When Nb2FePtSn2 (I-42d) is calculated with r²SCAN, the strongest infrared line wavenumber is 269 cm^-1, the intensity of the strongest IR band is 1922 km/mol, the ΣI_IR is 4832 km/mol and the frequency of the highest polar LO mode is 312 cm^-1.

We ran r²SCAN on Ba4Cu2O7 (P21/c) and found that its strongest infrared line wavenumber is 486 cm^-1, its intensity of the strongest IR band is 1932 km/mol, its ΣI_IR is 7349 km/mol and its frequency of the highest polar LO mode is 611 cm^-1.

When electrons in the conduction band of BaLaAuSe2S (Cmcm) is calculated with HSE06 with spin–orbit coupling, the largest ratio of power factor to scattering time at room temperature with a thermopower of at least 100 μV/K in magnitude is 4.2 ×10¹⁰ W/(m K² s).

We ran r2SCAN+U on beta-MnO2 (P42/mnm) (at T = 600 K) and found that its ω at 50% κ_ph accumulation (100 nm grains) is 192 cm^-1 and its ω at 90% κ_ph accumulation (100 nm grains) is 371 cm^-1.

We ran r2SCAN and r2SCAN+rVV10 on Zr2Se3S (Pmn21) and found that its static relative permittivity is 35.2.

When electrons in the conduction band of RbSr(CO3)F (P-6m2) is calculated with HSE06 with spin–orbit coupling, the thermoelectric power at 600 K and a carrier density of 1e+18 cm⁻³ is -510 μV/K, the thermoelectric power at 600 K and a carrier density of 1e+19 cm⁻³ is -314 μV/K and the thermoelectric power at 600 K and a carrier density of 1e+20 cm⁻³ is -136 μV/K.

When Cd4OF6 (P42/nmc) is calculated with r²SCAN, the Cd root mean square displacement (1D RMSD) at 298 K is 0.088 Å, the O root mean square displacement (1D RMSD) at 298 K is 0.088 Å and the F root mean square displacement (1D RMSD) at 298 K is 0.107 Å.

We ran r2SCAN with spin–orbit coupling on La3SbN2 (Pmmn) (remark: The undoped crystal's own electrons and holes change the coefficient by 10 μV/K or more up to 10¹⁸ per cm³ at 300 K, up to 10¹⁹ at 600 K and up to 10²⁰ at 900 K, and the second set's often at heavier doping and lower temperature too. Those values hang on the gap, and on giving electrons and holes the same relaxation time. r2SCAN usually makes a gap too narrow. HSE06 gives these bands a gap of 0.25 eV) and found that its intrinsic conductivity normalised by the relaxation time τ at room temperature is 0.085 ×10¹⁸ per Ω m s, its intrinsic conductivity normalised by the relaxation time τ at 600 K is 0.92 ×10¹⁸ per Ω m s and its intrinsic conductivity normalised by the relaxation time τ at 900 K is 2.5 ×10¹⁸ per Ω m s.